Task: estimate the r2SCAN+rVV10 result for PbBI5 in I-4.
Answer: magnetization M 0.00 μB per atom

Task: estimate the HSE06 result for GaRhK2H6 in Fm-3m.
Answer: magnetization M 0.00 μB per atom

Task: estimate the rev-vdW-DF2 result for PdSiSe3 in C2/m.
Answer: magnetization M 0.00 μB per atom

Q: What does r2SCAN give for PdCuTlSe5 in P21/m?
A: The magnetization M is 0.00 μB per atom.

Task: estimate the r2SCAN+rVV10 result for AgI3 in R-3m.
Answer: magnetization M 0.00 μB per atom

Task: estimate the r2SCAN+rVV10 result for SrY4Se5 in R-3m.
Answer: magnetization M 0.00 μB per atom

Q: What does r2SCAN give for CrSiB in Cmcm?
A: The magnetization M is 0.00 μB per atom.

Q: What does r2SCAN give for Sn2Sc in I41/amd?
A: The magnetization M is 0.00 μB per atom.

Task: estimate the r2SCAN result for LiCaP in Pnma.
Answer: magnetization M 0.00 μB per atom

Q: What does r2SCAN+rVV10 give for TiSiPo in P4/nmm?
A: The magnetization M is 0.00 μB per atom.

Q: What does r2SCAN give for VRbB2O6 in Pmn21?
A: The magnetization M is 0.00 μB per atom.

Task: estimate the r2SCAN result for MoCsAsO6 in P43.
Answer: magnetization M 0.00 μB per atom

Q: What does r2SCAN+rVV10 give for Li2ThP2 in P-3m1?
A: The magnetization M is 0.00 μB per atom.

Q: What does r2SCAN+rVV10 give for Ga2Zn6Y in P4/mmm?
A: The magnetization M is 0.00 μB per atom.

Q: What does r2SCAN give for half-Heusler ZrCoSb in F-43m?
A: The magnetization M is 0.00 μB per atom.

Task: estimate the r2SCAN+rVV10 result for TlKCl4 in I41/a.
Answer: magnetization M 0.00 μB per atom